formula  space group  case  functional  remark  result
free pair of neutral magnesium and zinc atoms  -  most stable electronic state found  scalar-relativistic r2SCAN  -  highest occupied molecular orbital (HOMO) energy at r = 0.5 Å -4.63 eV; highest occupied molecular orbital (HOMO) energy at r = 0.6 Å -5.19 eV; highest occupied molecular orbital (HOMO) energy at r = 0.7 Å -5.30 eV; highest occupied molecular orbital (HOMO) energy at r = 0.8 Å -5.39 eV; highest occupied molecular orbital (HOMO) energy at r = 0.9 Å -4.83 eV; highest occupied molecular orbital (HOMO) energy at r = 1 Å -4.50 eV
monoclinic (P21/c) ZrO2 with Gd on 12.5% of the cation sites, Ce on 6.25% of the cation sites and compensating vacancies on 3.12% of the O sites  -  stress-free, one quasi-random Zr26Gd4Ce2O62 cell  r²SCAN  not checked against measurements  shortest edge length of the pseudo-cubic unit cell 5.241 angstrom; pseudocubic lattice parameter bpc, with apc ≤ bpc ≤ cpc 5.248 angstrom; longest edge of the pseudocubic cell 5.412 angstrom
Al  Fm-3m  -  GGA-PBEsol  not checked against measurements  aluminum vacancy-interstitial pair formation energy, defects far apart 3.61 eV
(2,4-dimethylpentadienyl)(ethylcyclopentadienyl)ruthenium adsorbed on amorphous SiO2 with 4.1 OH per nm²  -  coverage 0.69 × 10¹⁴ cm⁻², molecular state  RPBE-D3//r2SCAN+rVV10  the same calculation in r2SCAN+rVV10 missed its lab check; one small patch, and a learned potential made the glass; the surface is metastable, as it has a lower form  ΔE_ads (negative means binding) -1.24 eV
H2O2 oxidation of the Ge–Ge linkage of Ge(OH)3-GeH3 (a molecular model of germanium) in water  -  stepwise oxidative pathway, 1 M etchant, 3 added explicit waters  LC-ωPBE-D3(BJ)/SMD//B3LYP-D4  this method missed its lab check; in ωB97M-V/SMD it lies below a neighboring minimum, so is no barrier from that side  Gibbs energy change at 25 °C on going from the separated reactants to transition state 1 (Ge-O formation accompanied by 2 H transfers) 78.8 kJ mol⁻¹
Si-doped InAs (F-43m, 5.6×10²⁰ cm⁻³, 3.12% of In sites substituted)  -  ordered doping with neutral centers, lattice parameters constrained to undoped r2SCAN+rVV10 values, excluding spin-orbit coupling  TASK on r2SCAN geometries  the same calculation in HSE06 missed its lab check; the sampled k-points may miss some valleys  optical bandgap increase of the undoped host with as many excess electrons in a homogeneous neutralizing background 1.363 eV; electron optical effective mass (undoped host, same electron concentration, jellium background) 0.261 m_0; unscreened ħω_p (undoped host, same electron count, jellium background) 1.71 eV
(111) surface of TiN with a full oxygen overlayer where the next nitrogen layer would lie and hydrogen on every third oxygen atom  -  O atom (in ClMoO2; bonded to Mo; accepting an H bond from O; one of 2 alike) of the adsorbed product of the step O-H* + MoO2Cl2 → O-MoO2Cl* + HCl, θ = 1.08 nm⁻²  r2SCAN+rVV10  an idealized termination; the product may have lower forms  O–Mo bond length 1.70 angstrom; accepted H-bond length (H···acceptor, O donor) 1.86 angstrom; height z (z = 0 at the top heavy atom of the adsorbate-free surface) 2.4 angstrom
OH(ads) → H(ads) + O(ads) on RuSi(110) (CsCl type, Ru/Si termination)  -  -  RPBE//rev-vdW-DF2  -  forward activation barrier from the adsorbed reactant 1.52 eV
ZrO2:(Ta,N) in the polar Pca2₁ phase, 12.5% cation-site Ta and 6.25% anion-site N  -  zero stress, single Zr28Ta4O60N4 SQS, homogeneous polarization switching via Pbcm, O ions crossing the cation planes  r²SCAN  the same calculation in r2SCAN+rVV10 missed its lab check; real films switch at far lower fields  intrinsic Ec from the steepest slope of the path (forward) 14.6 MV/cm; Ec,int from the path's maximum slope, backward direction 13.6 MV/cm
Si-Sn bond oxidation in an aqueous medium with HO2⁻ as the oxidant (SiGeSn represented by a Si(OH)3-SnH3 cluster)  -  stepwise oxidative pathway, 1 M etchant, 3 added explicit waters  ωB97M-V/SMD//B3LYP-D4  this method missed its lab check  Gibbs energy of activation at 25 °C taken as the largest increase from the reactants or any preceding minimum 36.9 kJ mol⁻¹; log10(k_Eyring/s⁻¹) per bond at 25 °C with 1 mol/L etchant 6.3; per-bond log_10(k_TST/L mol⁻¹ s⁻¹) at 25 °C in the dilute limit 10.0
cubic SrTiO3  Pm-3m  Mo replacing Sr  r²SCAN  -  dNN(Mo–O) at q = +4 1.69 angstrom; off-center displacement of Mo (charge state +4) 0.72 angstrom; dNN(Mo–O) at q = +3 1.71 angstrom; off-center displacement of Mo (charge state +3) 0.66 angstrom; dNN(Mo–O) at q = +2 1.98 angstrom; off-center displacement of Mo (charge state +2) 0.91 angstrom
the gas-phase dissociative ionization e⁻ + SiH2ClBr → SiHClBr + H⁺ + 2 e⁻  -  -  B2GP-PLYP-D3(BJ)//ωB97X-D3(BJ)  not checked against measurements  0 K thermochemical threshold energy 17.32 eV
third transition state (TS3) on the pathway in which HF2⁻ attacks TaO(OH)2-OTaO(OH)2 (a cluster representing Ta2O5) in water and cleaves its Ta–O bond  -  3 further explicit waters, etchant at 1 mol/L, a path on which the metal first binds the new group; at this point: 2 H transfers  B3LYP-D4/C-PCM  -  internuclear distance of the scissile Ta–O bond to the leaving group 1.967 angstrom; magnitude of the unstable-mode frequency 642 cm^-1
monolayer of MoS2, then modified (S replaced by O: 2.9 per nm²)  -  recoil ejection of MoO from the surface, kick along the outward normal to the group MoO as a whole with ligands that it shared with its neighbours, which has 4 Mo-S, 1 Mo-O and 2 O-Mo bonds to the surface and whose Mo lies 1.66 Å below the highest atom, 1.40 nm² cell at 0 K, one trajectory after a recoil of 19.29 eV  r2SCAN molecular dynamics  -  mag. moment on the MoO (atomic spheres, 9.31 fs) 0.00 Bohr magnetons; mag. moment on the MoO (atomic spheres, 20.25 fs) 0.86 Bohr magnetons; mag. moment on the MoO (atomic spheres, 32.72 fs) 1.30 Bohr magnetons; mag. moment on the MoO (atomic spheres, 46.12 fs) 1.73 Bohr magnetons; mag. moment on the MoO (atomic spheres, 60.26 fs) 1.87 Bohr magnetons; mag. moment on the MoO (atomic spheres, 75.11 fs) 1.68 Bohr magnetons
SiH4 adsorbed on hydroxylated MgO(111), with 13.1 bridging OH per nm²  -  coverage 1.09 × 10¹⁴ cm⁻², molecular state  RPBE-D3//r2SCAN+rVV10  not checked against measurements  ΔE_ads (negative means binding) -0.25 eV
Mo  Im-3m  kink in a step parallel to the [1-11] direction on the (110) facet, kinked vicinal slabs (13 11 -4) and (11 7 -2) without reconstruction, 9.0 and 7.2 Å between kinks, 9.2 and 8.6 Å terraces, both kink types averaged  LDA on rescaled PBEsol geometries  the same calculation in r2SCAN+rVV10 missed its lab check  kink energy 311 meV; estimated mean kink–kink distance for noninteracting thermal kinks at T = 25 °C 24000 nm; estimated mean kink–kink distance for noninteracting thermal kinks at T = 200 °C 280 nm; estimated mean kink–kink distance for noninteracting thermal kinks at T = 400 °C 29 nm
first intermediate in the aqueous cleavage of the Ge-Si bond of Ge(SiH3)(OH)2-SiH3 (a cluster model of SiGe) by F⁻ with NH4⁺  -  3 further explicit waters, etchant at 1 mol/L, its parts already together, associative path; at this point: adduct  ωB97M-V/SMD//B3LYP-D4  -  Wiberg bond index of the Ge–Si bond to the leaving group 0.94; charge of the central Ge in Knizia's intrinsic atomic orbital scheme 0.88 e; IAO charge q(Si) of the leaving atom 0.41 e; Ge-F WBO (newly formed bond) 0.24
β-Si3N4  P63/m  Ge replacing N, N site with Si coordination number 3 and average bond distance 1.73 Å, supercell moment 0 μB for charge +3, 1 μB for charge +2, metastable atomic arrangement for charge +3  DD-r2SCAN  a lower electronic state was found; one charge is never the lowest (negative U); one vibration describes it poorly; such barriers missed their lab check, and real ones can be far lower  classical hole capture barrier at charge +2 from the configuration coordinate diagram 0.21 eV; Marcus barrier for hole capture in charge state +2 0.16 eV
clean (0001) facet of Ru  -  reaction Ru(tmm)(CO)3 → Ru(tmm)(CO)2* + CO* (Ru(tmm)(CO)3 = tricarbonyl(trimethylenemethane)ruthenium) at a full inhibitor layer of HCOOH (bound by HCOOH → CHO2* + ½ H2; 7.6 per nm²), less one molecule per cell,, simulation cell cross-section 1.57 nm²  optB88-vdW//r2SCAN+rVV10  not checked against measurements; the inhibitors move aside, over an unknown barrier; the top may be a constrained point on the way into the layer  apparent activation energy relative to the separated reactants -0.13 eV; ΔETS, inhibited minus uninhibited surface, each at its best site 3.02 eV
the gas-phase dissociation Mo(CO)(N2) → Mo(N2) + CO  -  -  PBE0-D3(BJ)//ωB97X-D3(BJ)  not checked against measurements; a ground state's spin is unsure; a ligand is only loosely held, with no true bond  energy required to break the bond at T = 0 K 1.45 eV
zinc-blende InAs  F-43m  interstitial Fe  r2SCAN+rVV10  -  QTAIM charge of the Fe atom with the defect in the +2 charge state 0.73 e; QTAIM charge of the Fe atom with the defect in the +1 charge state 0.53 e
model native oxide of Cu: Cu2O(100), bridging OH coverage 5.6 per nm²  -  reaction Ru(tmm)(CO)3 → Ru(tmm)(CO)2* + CO (Ru(tmm)(CO)3 = tricarbonyl(trimethylenemethane)ruthenium) at a full inhibitor layer of bis(dimethylamino)dimethylsilane (bound by SiMe2(NMe2)2 + H* → SiC4H12N* + C2H7N; 1.4 per nm²), simulation cell cross-section 1.43 nm²  optB88-vdW//r2SCAN+rVV10  not checked against measurements  apparent activation energy relative to the separated reactants 1.05 eV; activation barrier from the adsorbed state 1.81 eV; ΔETS, inhibited minus uninhibited surface, each at its best site 0.38 eV; reaction energy from the separated reactants to the adsorbed products 0.90 eV; net reaction energy with reactants and products at infinite separation 1.14 eV
zinc-blende AlAs  F-43m  Sn on As's site, charge -1, no free-carrier scattering, 1e20 defects/cm³  PBEsol (partly with r2SCAN force constants) + T-matrix and Boltzmann transport  the same calculation in r2SCAN missed its lab check on dopants that give free carriers; the defect's scattering is probably a little low  average rate of phonon scattering by defects at 0.5 THz 0.018 ns⁻¹; average rate of phonon scattering by defects at 1 THz 0.43 ns⁻¹; average rate of phonon scattering by defects at 1.5 THz 6.1 ns⁻¹; average rate of phonon scattering by defects at 2 THz 110 ns⁻¹; average rate of phonon scattering by defects at 3 THz 61 ns⁻¹; average rate of phonon scattering by defects at 4 THz 52 ns⁻¹
non-crystalline InGaZnO4 formed by cooling at 270 kelvin per picosecond  -  Zn atom (bonded to 4 O; 3.62 Å from the defect) at interstitial H (charge -1; as a hydroxyl; nearest metals Ga at 2.4 Å, In at 2.5 Å, Zn at 2.6 Å, In at 2.7 Å and Zn at 2.7 Å)  r²SCAN  not checked against measurements; a learned potential made the glass; it may ionize in a larger cell; metals trap two of the electrons, and in HSE06 such forms are almost never as stable as charge +1; includes a lasting rearrangement of the glass; without the cell's charged background, about 0.2 eV higher per unit of positive charge; with the core hole its sign may differ  Zn 1s BE shift (initial state only) vs. mean Zn BE of the defect-free film 0.03 eV; initial-state contribution to the Zn 1s binding energy shift, referenced to the same atom with no defect present -0.03 eV